Computed values

* Pb2MgSSe2 [Imm2], (010) surface, 8.8 Å slab: rSCAN E_vac − E_CBM 3.4 eV
* SbSeCl, 2D sheet: r2SCAN meta-GGA E_vac − E_CBM 4.7 eV
* Ga2MgSiN4 [I-42m], (100) surface, 11.4 Å slab: N12 E_vac − E_CBM 5.5 eV
* ordered In0.4Ga0.4Al0.2N [C2], (100) surface, 3.7 Å slab: r2SCAN meta-GGA E_vac − E_CBM 3.9 eV
* ordered In0.4Al0.6As [Cm], (010) surface, 6.2 Å slab: r2SCAN+rVV10 E_vac − E_CBM 4.8 eV
* RhPoBr [C2/m], sheet, 1 layer: HSE12 E_vac − E_CBM 3.6 eV
* In2Al3PAs4 [Cm], (010) surface, 8.2 Å film: rev-vdW-DF2 E_vac − E_CBM 4.2 eV
* IrAsTe [P21/c], (100) surface, 12.4 Å film: DFT (PBEsol) E_vac − E_CBM 4.4 eV
* AuCsSe3 [C2/c], (001) surface, 10.6 Å slab: DFT-LDA E_vac − E_CBM 3.4 eV
* ZnRh2Ba [R3m], (11-20) surface, 4.4 Å slab: HSE06 hybrid DFT (remark: doubtful) E_vac − E_CBM 3.6 eV
* CsSnSbBr6 [P312], (11-20) surface, 7.4 Å film: DFT (PBEsol) E_vac − E_CBM 3.5 eV
* Sc2Sb2Se3Te3, sheet: DFT (PBEsol) (remark: doubtful) E_vac − E_CBM 4.1 eV
* BaGeP2 [I-42d], (110) surface, 10.2 Å slab: r2SCAN meta-GGA E_vac − E_CBM 2.9 eV
* TiS2, sheet: MS1 E_vac − E_CBM 5.6 eV
* CuBSSe [Cc], (010) surface, 10.8 Å slab: HISS E_vac − E_CBM 3.6 eV
* Cs2MoOCl5 [I4mm], (100) surface, 7.2 Å film: DFT (PBEsol) E_vac − E_CBM 4.6 eV
* InSiTe3 [P-31m], 2D sheet, 2-layer slab: rev-vdW-DF2 E_vac − E_CBM 4.8 eV
* ordered In0.2Al0.8P0.6Sb0.4 [R3m], (11-20) surface, 6.2 Å slab: WC E_vac − E_CBM 4.8 eV
* HgCd2Te3 [Pmn2_1], (100) surface, 4.6 Å slab: HSE06 hybrid DFT E_vac − E_CBM 3.3 eV
* ordered W0.5Mo0.5S1.5Se0.5 [P2/m], 2D sheet, 1 ML: LAK (remark: doubtful) E_vac − E_CBM 3.7 eV
* In2GaTeSe2 [Cm], sheet, 1 layer: r2SCAN+D3(BJ) (remark: doubtful) E_vac − E_CBM 3.9 eV
* Pt2Sn3S10 [C2/m], 2D sheet, 1 ML: rVV10 E_vac − E_CBM 5.0 eV
* Sr2OTe [Cmcm], (010) surface, 14.6 Å slab: r2SCAN meta-GGA E_vac − E_CBM 1.2 eV
* Ag2TeI4 [I4/m], (100) surface, 16.0 Å slab: DFT-LDA E_vac − E_CBM 5.2 eV